crystal & space group & case & theory & remark & result \\
\hline
gaseous AlMe(tBu)⁺ & - & singlet, cation of: (tert-butyl)(methyl)aluminium & ωB97X-D3(BJ) & - & zero-point energy 4.277 eV \\
gas-phase dipolar dissociation e⁻ + MoS → Mo⁺ + S⁻ + e⁻ & - & - & r²SCAN-D4//ωB97X-D3(BJ) & not checked against measurements & thermochemical reaction threshold ΔE(0 K) 9.17 eV \\
interstitial O in amorphous Ga-Zn oxide (Ga:Zn = 1:2) & - & at a site where it rests at charge 0 as a peroxide ion, with O bonded to Zn at 1.92 Å, Zn at 2.08 Å, and O bonded to Ga at 1.88 Å, Zn at 2.03 Å & DD-PBE0 & a learned potential made the glass; not checked against measurements, and a related check on crystals missed; a single hole may be bound too weakly; one site in one model; includes a lasting rearrangement of the glass & effective electron–electron correlation energy U -0.37 eV \\
zinc(II) oxide & - & nitrogen interstitial (N$_{\mathrm{i}}$), charge +1, spin 1, about Cs symmetry, nucleus: Zn with 3 O at 1.92 to 1.93 Å and 1 N at 2.07 Å, 2.07 Å from the atom with the most spin, mean of 2 alike & HSE06 & the isotropic part lacks core polarization & isotropic hyperfine coupling constant of ⁶⁷Zn 2.11 MHz; axial component (A∥ − A$_{iso}$)/2 of the ⁶⁷Zn hyperfine tensor 3.63 MHz \\
amorphous InGaZnO$_4$ with a low mass density of 5.24 g cm⁻³ & - & O atom (of a hydroxyl; neighbours Zn at 2.05 Å (which has 4 O), In at 2.16 Å (5 O); H at 0.962 Å; 0.96 Å from the defect) at interstitial H (charge -1; as a hydroxyl; nearest metals Zn at 2.7 Å, In at 2.8 Å, Ga at 2.8 Å, In at 3.0 Å and Zn at 3.1 Å) & LAK ΔSCF on r²SCAN geometries & a learned potential made the glass; metals trap two of the electrons, and in HSE06 such forms are almost never as stable as charge +1; includes a lasting rearrangement of the glass; without the cell's charged background, about 0.2 eV higher per unit of positive charge & ΔE$_B$(O 1s) with respect to the pristine-film O average 1.34 eV \\
amorphous In-Ga-Zn oxide (In:Ga:Zn = 3:1:2) & - & O atom (neighbours Zn at 1.96 Å (which has 4 O), Zn at 2.06 Å (4 O), In at 2.11 Å (6 O), In at 2.13 Å (5 O)), defect-free, quenched sample 4, 1 eV broadening, energy scale calibrated to ZnO's measured peak & r²SCAN with a full core hole & such values missed their lab check; a learned potential made the glass & rising-edge energy at 0.25 Mb in the O K-edge absorption spectrum 532.03 eV; E$_{centroid}$ (O K-edge XAS, 528–548 eV) 538.76 eV; position of the 1st of 3 absorption peaks at the O K edge 534.1 eV; E$_{peak}$ (O K-edge XAS, 2nd of 3 peaks) 539.7 eV; oxygen K-edge NEXAFS peak position (3rd peak out of 3) 545.7 eV \\
bare Ru(0001) & - & reaction Ru(PhEt)(Et-chd) → Ru(PhEt)* + Et-chd* (Ru(PhEt)(Et-chd) = (1-ethyl-1,4-cyclohexadiene)(ethylbenzene)ruthenium) at a full inhibitor layer of butanethiol (bound by BuSH → C4H9S* + ½ H2; 5.7 per nm²), 1.57 nm² cell & optB88-vdW//r²SCAN+rVV10 & not checked against measurements; a surface atom is drawn up, over an unknown barrier; from a constrained structure, not a true saddle; its electronic state is in doubt & energy of the transition state with respect to the separated reactants 6.67 eV; activation energy E$_a$ referenced to the adsorbed state 7.42 eV; transition-state destabilization by the inhibitor (positive if raised), inhibited minus uninhibited surface at their respective best sites 8.49 eV \\
interstitial oxygen at the 48.9° (1 $\bar{4}$ 0)/($\bar{1}$0 $\bar{2}$ 7) asymmetric Σ51 grain boundary in bcc Mo & - & site at rank 76 of 121 in descending stability according to a machine-learned interatomic potential, solute atoms per area 0.81 nm⁻² & r2SCAN & the solute changed the boundary's structure & min. O-Mo interatomic distance, d$_{min}$ 2.01 Å; Q$_{Bader}$ of solute O -1.25 e; V$_{Vor}$ of solute O 11.9 Å3 \\
CH3CHCH adsorbed on Si-terminated TaSi2(10-12) & - & - & rev-vdW-DF2 & - & shortest C-Si distance (adsorbate C, surface Si) 1.85 Å; shortest C-Ta distance (adsorbate C, surface Ta) 2.46 Å; length of the C–H bond in the adsorbed state 1.10 Å; longest carbon-carbon bond length in the adsorbate 1.50 Å \\
W & Im-3m & Nb on W's site at the coherent twin boundary on (112) & r2SCAN & not checked against measurements & E$_{seg}$ at the site nearest the fault plane, negative for binding 0.005 eV \\
rhodium silicide & Pnma, orthorhombic & Si lattice sites left vacant at random, defect-to-lattice-site ratio 3.0:100, corresponding to 6% of the silicon positions & PBEsol & - & minimum Si–Si nearest-neighbor distance 2.55 Å; d$_{min}$(Si–Rh) 2.34 Å; minimum Rh–Rh nearest-neighbor distance 2.82 Å \\
baddeleyite (zirconium dioxide) & - & calcium at the zirconium position (CaZr), total magnetization (μB): 1 for q = -1, 0 for q = -2 & HSE06 & one charge is never the lowest (negative U); such values missed their lab check & 1D effective phonon energy ħΩ, charge -1, -1/-2 CCD 36 meV; structural relaxation energy of the q = -2 state from the atomic positions of the q = -1 state 1.34 eV; S (q = -2, from the q = -1 geometry) 30; 1D effective phonon energy ħΩ, charge -2, -1/-2 CCD 41 meV; 0 K emission peak width (FWHM) for capture of a CBM electron by the -1 charge state 0.59 eV \\
dissociative electron ionisation of an isolated GeF$_4$(OH$_2$) molecule giving neutral GeF$_3$(OH$_2$), F⁺ and 2 outgoing electrons & - & - & PBE0-D3(BJ)//ωB97X-D3(BJ) & not checked against measurements & thermochemical reaction threshold ΔE(0 K) 22.43 eV \\
gas-phase dissociative ionization e⁻ + S(OH)(OiPr) → S(OiPr)⁺ + OH + 2 e⁻ & - & - & B2GP-PLYP-D3(BJ)//ωB97X-D3(BJ) & not checked against measurements & thermochemical reaction threshold ΔE(0 K) 11.31 eV \\
yttrium-doped wurtzite AlN (8.33% of cation sites) & - & (0001)-oriented film at +1% biaxial strain, single Al$_{44}$Y$_4$N$_{48}$ special quasirandom structure & PBEsol & not checked against measurements & κ$_⊥$ (static, perpendicular to c, fixed strain) 9.14; c-axis static dielectric constant, strain-clamped 11.28 \\
a bilayer of WSSe (Se-W-S from the bottom) on WSSe (S-W-Se from the bottom) in AbA CbC stacking & - & sites lettered from the bottom, anions in capitals & LDA & not checked against measurements & E − E(AbA BaB) 41.75 meV per unit cell; distance from the top atomic plane of the lower layer to the bottom atomic plane of the upper layer 3.333 Å; in-plane rigid-layer mode frequency 7.3 1/cm; rigid-layer LBM frequency 22.2 1/cm \\